First-principles data

Calculations on a neutral C vacancy (site 3 of 3) in Pb2Si3C5 [C2] (30-atom cell) with DFT (PBE) yield a largest displacement of a host atom of 0.263 angstrom.
With DFT (PBE), we obtain for neutral interstitial Ni in Ni (27-atom supercell) a largest displacement of a host atom of 0.332 angstrom.
With DFT (PBEsol), we obtain for a neutral Cl interstitial in MgAg6Cl8 [Fm-3m] (30-atom cell) a largest displacement of a host atom of 2.216 angstrom.
With r²SCAN+D3(BJ), we obtain for neutral interstitial Zr in Hf₂ZrS₄Se₂ [C2/m, monoclinic] (27-atom supercell) a largest displacement of a host atom of 0.123 angstrom.
With r2SCAN meta-GGA, we obtain for neutral B in an interstitial position in FeB-type HfSi [Pnma, orthorhombic] (32-atom supercell) a largest displacement of a host atom of 0.276 angstrom.
Calculations on neutral interstitial Zn in Cd₅ZnS₂Se₄ [P3m1, trigonal] (36-atom supercell) with r2SCAN meta-GGA yield a largest displacement of a host atom of 0.131 angstrom.
Calculations on neutral H in an interstitial position in NbN [I4₁md, tetragonal] (36-atom supercell) with DFT (PBE) yield a largest displacement of a host atom of 0.068 angstrom.
With DFT (PBE), we obtain for neutral B in an interstitial position in Cu₃Al₄ [C2/m, monoclinic] (35-atom supercell) a largest displacement of a host atom of 0.413 angstrom.